First-principles data

When Si-Br hydrolysis (aq., HF-assisted, Si(SiH3)3-Br cluster for post-halogen-etch Si) (3 extra explicit H2O, [etchant] = 1 M, associative pathway) is calculated with ωB97M-V/SMD//B3LYP-D4 (remark: this method missed its lab check; no saddle was found, so a constrained structure stands in for it), the Gibbs free energy of the first transition state (Si-O bond formation) relative to the separated reactants at 25 °C is 38.6 kJ mol⁻¹.
We ran LAK on r²SCAN geometries on a Zn atom (neighbours O at 1.90, 1.97 and 2.02 Å; nearest metal Zn at 2.73 Å; 1.57 Å from the defect) with the most spin in its sphere at an O vacancy (charge +1; the missing O was bonded to 1 In and 3 Zn; nearest metals Zn at 1.6 Å, Zn at 1.9 Å, In at 2.5 Å, Zn at 3.2 Å and Zn at 3.5 Å) in In-Ga-Zn oxide (amorphous, 2:1:2 metal atomic ratio) (remark: not checked against measurements; a learned potential made the glass; the isotropic part lacks core polarization; this form is never the stable one in HSE06) and found that its isotropic HFCC of ⁶⁷Zn is 321 MHz, its smallest-magnitude principal value of the ⁶⁷Zn hyperfine tensor is 308 MHz, its principal ⁶⁷Zn hyperfine coupling constant of intermediate magnitude is 311 MHz and its principal ⁶⁷Zn hyperfine coupling constant of largest magnitude is 345 MHz.
We ran scalar-relativistic r²SCAN on the helium–thallium neutral-atom pair in isolation (for the lowest state found, signed by the polarity of the thallium end) and found that its dipole moment at a separation of 2.4 Å is -0.34 D, its dipole moment at a separation of 2.6 Å is -0.22 D and its dipole moment at a separation of 2.8 Å is -0.14 D.
When the reaction O-HfCl3* + H2O → O-HfCl2(OH)* + HCl (co-reactant's ligand exchange; following O-H* + HfCl4 → O-HfCl3* + HCl; the grafted Hf is bonded to two O and one OH of the surface; one surface proton has also moved) on hydroxylated monoclinic HfO2(001), with 7.6 bridging OH per nm² (1.06 nm² cell) is calculated with rev-vdW-DF2//r²SCAN+rVV10 (remark: r2SCAN+rVV10 missed its lab check on barriers; a higher saddle may lie on the way; a lower path may exist; no saddle was found; the barrier may be largely the molecule's release from another site), the E_a (relative to the adsorbed state) is 1.36 eV.
When the reaction Ni(dmae)2* → Ni vacancy + Ni(dmae)2(g) (dmae = 2-dimethylaminoethoxide) at a top Ni atom (originally bonded to 5 Cl) on NiCl2(10-14) (1.44 nm² cell) is calculated with RPBE//r²SCAN+rVV10 (remark: not checked against measurements; another spin state is close in energy), the desorption energy of the etching product is 0.71 eV.
When YPb2 (space group Cmcm) (r2SCAN structure, axes c < a < b) is calculated with r2SCAN meta-GGA, the v_F (Fermi-surface average) is 8.71 ×10⁵ m/s.
We ran r²SCAN+rVV10 on a surface Si atom (bonded to F and 2 O, and to O of the adsorbate; 1.5 Å below the adsorbate-free surface's top heavy atom) beside adsorbed atomic O on α-cristobalite SiO2(101) with 4.9 F per nm² (coverage 0.61 per nm²) (remark: a bond of the surface opens) and found that its Si-F bond distance is 1.57 angstrom, its shortest Si-O bond distance is 1.60 angstrom, its largest bond length d(Si–O) is 1.61 angstrom and its Si(surface)-O(adsorbate) bond distance is 1.65 angstrom.
When the band of the bend of SiH bonded to three Si (2 modes per cell) at the reacting site after the step SiH3Cl(g) → SiH2Cl* + H* (at the two atoms of one dimer (bare Si and bare Si)) on pristine Si(001)(2×1) (2.4 nm² per periodic cell) is calculated with rev-vdW-DF2 (remark: not checked against measurements; the product may have lower forms), the integrated IR absorption intensity per cell, polarised along the surface normal is 0.3 km/mol.
We ran r²SCAN ΔSCF on r²SCAN+rVV10 geometries on a Sn atom (bonded to 3 Cu of the surface) of reacted SnI4 (split into I2Sn (on Cu) and 2 × I (on Cu)) on clean Cu(111) (θ = 1.14 nm⁻²) (remark: its lab check passed, but had no case like this; its calibration, in a metal, may not carry over; other products may be lower) and found that its BE(Sn 3d5/2) relative to the Fermi edge with single-line experimental calibration is 485.64 eV.
We ran LAK on r²SCAN geometries on an In atom (neighbours O at 2.12, 2.13, 2.18 and 2.24 Å; nearest metal Ga at 2.79 Å; 1.79 Å from the defect) with the most spin in its sphere at an O vacancy holding one H (charge 0; as H on metal; the missing O was bonded to 1 In, 1 Ga and 1 Zn; nearest metals Ga at 1.6 Å, In at 1.8 Å, Ga at 2.6 Å, Ga at 3.5 Å and Ga at 3.6 Å) in amorphous InGaZnO4 (a-InGaZnO4) (remark: not checked against measurements; a learned potential made the glass; the structure isn't a minimum in HSE06; the isotropic part lacks core polarization; this form is never the stable one in HSE06) and found that its isotropic part of the ¹¹⁵In hyperfine tensor is 2123 MHz, its principal value of A(¹¹⁵In) with the smallest magnitude is 2032 MHz, its ¹¹⁵In hyperfine interaction along the principal axis of second-strongest coupling is 2038 MHz and its largest-magnitude principal value of the ¹¹⁵In hyperfine tensor is 2298 MHz.
When wurtzite GaN with La on 8.33% of the cation sites (stress-free, one quasi-random Ga44La4N48 cell) is calculated with DFT-LDA (remark: not checked against measurements), the thickness-extensional coupling factor squared, k_t² is 2.5 %.
We ran ωB97X-D3(BJ) on gaseous Ti(MeCp)Br3⁺ (doublet, cation of: tribromo(methylcyclopentadienyl)titanium) and found that its E_ZPE is 3.129 eV.
When a vacuum-separated Hf0.5Zr0.5O2 (001) slab containing 6 cation planes and constructed from the tetragonal structure (space group P42/nmc) (top and bottom each with 2 replacement(s) of one O by 2 F per 26 Å² cell, alternating atomic layers of Hf and Zr, (hkl) in the 3.6 × 3.6 × 5.2 Å setting) is calculated with r²SCAN on r²SCAN+rVV10 geometries (remark: not checked against measurements), the bulk energy of the parent phase with respect to monoclinic P21/c bulk is 113.7 meV per cation.
When an intact O2 molecule in the interstitial space of amorphous In–Ga–Zn oxide (In/Ga/Zn = 5/1/6) (at a site beside a void where it rests at charge 0 as a triplet O2 molecule, with O bonded to Zn at 2.41 Å, and O bonded to Zn at 2.44 Å, Zn at 2.47 Å, Fermi level at the conduction band minimum, against O2 gas) is calculated with r2SCAN meta-GGA (remark: a learned potential made the glass; not checked against measurements, and a related check on crystals missed; without dispersion; one site in one model; in a larger cell the conduction band may take its electrons), the defect formation energy E^f[X^q] for q = -2 is 0.50 eV.
When F-43m GaAs containing 3.4×10²⁰ cm⁻³ of S_As defects (1.56% of As sites) (periodic dopants in charge state q = 0, undoped lattice parameters from r2SCAN, w/o SOC) is calculated with TASK on r²SCAN geometries (remark: the same calculation in HSE06 missed its lab check), the calculated change in E_g on adding as many electrons to the undoped host in jellium is -0.006 eV.
We ran HSE06 hybrid DFT on a silicon interstitial (Si_{i}) in 3C-SiC (space group F-43m) (3C polytype, charge +1, spin 1/2, about Cs symmetry, nucleus: C with 4 Si at 1.89 to 1.91 Å, 2.68 Å from the atom with the most spin, mean of 2 alike) (remark: this charge is never the stable one; the state is in doubt) and found that its principal ¹³C hyperfine coupling constant of smallest magnitude is 16.4 MHz, its A(¹³C) principal value (second largest in magnitude) is 16.9 MHz, its A(¹³C) principal value (largest in magnitude) is 27.5 MHz and its core spin-polarisation contribution to the ¹³C Fermi contact term is -2.89 MHz.
We ran rev-vdW-DF2 on Ag in place of one Mo atom in the top plane of the stepped Mo(321) surface (remark: this method missed its lab check on pure metals) and found that its ΔE_sub (Ag from Ag(s), Mo to Mo(s)) is -0.22 eV and its segregation energy ΔE_seg referenced to a like site 4.0 Å beneath the surface (negative values favour this site) is -2.04 eV.
When vacant O site near the boundary between non-crystalline ZrO2 and non-crystalline Al2O3 (0.1 Å into the amorphous Al2O3 from interface 1, total charge 0, reaction: the O vacancy + H2 → 2 H on its cations) is calculated with r2SCAN meta-GGA (remark: one path at one site in one model; the H2 is bound to the site; not checked against measurements), the energy of the final state with respect to the neutral site plus free H2 is -0.67 eV.
When the aqueous SiH2(NH2)-NHSiH3 + HF2⁻ reaction (Si–N cleavage, cluster model of hydrogen-rich nitride or polysilazane) (3 extra explicit H2O, [etchant] = 1 M, associative pathway) is calculated with ωB97M-V/SMD//B3LYP-D4 (remark: this method missed its lab check; no saddle was found, so a constrained structure stands in for it), the G_rel of the 4th TS (Si–N bond-breaking step, 25 °C, separated reactants as reference) is -2.8 kJ mol⁻¹.
When gaseous CH2FCH2F (name: 1,2-difluoroethane) is calculated with ωB97X-D3(BJ), the bond length r(C-F) is 1.387 angstrom, the bond length r(C-H) is 1.095 angstrom and the C–C separation is 1.505 angstrom.
When the fluorine-on-oxygen substitutional defect in amorphous indium-gallium-zinc oxide (In:Ga:Zn molar ratio of 1:1:2) (on a threefold-coordinated O site with Ga (1.86, 1.88 Å) and Zn (1.99 Å) neighbors in the pristine host) is calculated with DD-PBE0 (remark: a learned potential made the glass; not checked against measurements; one site in one model; the ion has left its site, so it's more like an interstitial near a neutral vacancy; includes a lasting rearrangement of the glass), the (+1/-1) defect level below the bottom of the conduction band is -0.21 eV.
We ran PBE0-D3(BJ) on gaseous Hf(CF3)(OMe)3 and found that its total dipole moment is 5.08 D, its E(HOMO) is -7.83 eV, its calculated HOMO-LUMO energy gap is 7.30 eV, its E_ZPE is 360.4 kJ mol⁻¹, its standard entropy S° at 298 K is 558 J/(mol K) and its harmonic vibrational frequency of the most intense IR band is 1218 cm^-1.
We ran r2SCAN meta-GGA on orthorhombic NiSi (space group Pnma) (MnP structure with b < a < c, under uniaxial tensile stress in the [011] direction) (remark: the structure may change to another form before the highest stress) and found that its spacing of the Ni-Ni neighbours stretched most by the load at 15% strain in tension is 3.473 angstrom, its spacing of the Ni-Ni neighbours stretched most by the load at 17.5% strain in tension is 3.590 angstrom, its spacing of the Ni-Ni neighbours stretched most by the load at 18.8% strain in tension is 3.649 angstrom and its spacing of the Ni-Ni neighbours stretched most by the load at 19.4% strain in tension is 3.680 angstrom.
When gaseous MgCl(NEt2) (name: chloro(diethylamido)magnesium) is calculated with ωB97X-D3(BJ), the q_Hirshfeld(Mg) is 0.62 e, the q_Hirshfeld(Cl) is -0.38 e and the Hirshfeld charge on the NEt2 ligand is -0.24 e.
We ran HISS on a Si dangling bond (backed by two Si and one Ge, a centre of the Pb family) near the interface of SiO2 on Si0.75Ge0.25(001) strained to Si (0.9 Å into the Si0.75Ge0.25 from interface 1, total charge 0, reaction: Si• + HF → Si-F + H) (remark: one path at one site in one model; the released atom ends up bonded, not free; not checked against measurements) and found that its formation energy of the initial state from the neutral dangling bond and gas-phase HF is -0.24 eV, its ΔE_TS vs. DB⁰ + HF(g) is 1.43 eV and its reaction energy ΔE_r with non-interacting reactants and non-interacting products is 0.21 eV.
When atomic carbon adsorbed as a layer on Al-terminated NiAl(100) (slab cell with a surface area of 1.0 nm²) is calculated with optB88-vdW//rev-vdW-DF2 (remark: not checked against measurements; the surface itself rearranges), the mean formation energy per adsorbate at 9.0 per nm², against CH4(g) and H2(g) is 1.59 eV.
When an O atom (bonded to 3 Ga; 3.26 Å from the defect) at interstitial H (charge -1; as a hydroxyl; nearest metals Ga at 2.6 Å, Ga at 2.6 Å, Ga at 2.8 Å, Ga at 2.9 Å and Ga at 3.1 Å) in amorphous Ga2O3 (a-Ga2O3) is calculated with r2SCAN meta-GGA (remark: such values missed their lab check; a learned potential made the glass; metals trap two of the electrons, and in HSE06 such forms are almost never as stable as charge +1; includes a lasting rearrangement of the glass), the NQCC C_Q for ¹⁷O is 4.99 MHz and the asymmetry η_Q of the quadrupole coupling tensor is 0.34.
When the gas-phase EI fragmentation pathway AlH(NH3) + e⁻ → [AlH]⁺ + NH3 + 2e⁻ is calculated with r²SCAN-D4//ωB97X-D3(BJ) (remark: not checked against measurements), the thermochemical threshold at 0 K is 8.62 eV.
We ran a mean-field microkinetic model on RPBE//rev-vdW-DF2 (worse than guessing on published processes) on Ru thermal ALD process Ru(EtCp)2/CH3CH(CH3)OH on Ru(0001) (doses: 10 Pa for 2 s then 100 Pa for 10 s, with 5 s purges) (remark: this model missed its lab check; the model has no sink for the precursor's carbon, so any that stays limits growth; no growth of Ru; that may be false, as this functional puts deposition too far uphill) and found that its net Ru gain per ALD cycle at a substrate temperature of 100 °C is 0.00 atoms/nm², its net Ru gain per ALD cycle at a substrate temperature of 200 °C is 0.00 atoms/nm², its net Ru gain per ALD cycle at a substrate temperature of 300 °C is 0.00 atoms/nm² and its net Ru gain per ALD cycle at a substrate temperature of 400 °C is 0.00 atoms/nm².
When wurtzite AlN with Sc on 41.7% of the cation sites ((0001) film at -1% biaxial strain, one quasi-random Al28Sc20N48 cell, single domain) is calculated with DFT (PBEsol) (remark: not checked against measurements; functionals disagree widely), the piezoelectric constant e33 is 2.64 C m⁻².
When the gas-phase dissociation AlMe(NEtMe) → Al(NEtMe) + CH3 is calculated with CCSD(T)//ωB97X-D3(BJ) (remark: not checked against measurements), the ΔE_diss(0 K) is 1.64 eV.
When interstitial fluorine (F_{i}) in bixbyite In2O3 (charge 0, spin 1/2, about C1 symmetry, nucleus: In with 6 O at 2.10 to 2.23 Å, 2.11 Å from the atom with the most spin) is calculated with PBEsol on HSE06 geometries, the indium-115 quadrupole coupling constant eQV_zz/h is 140 MHz and the local spin population from Voronoi analysis is -0.003 electrons.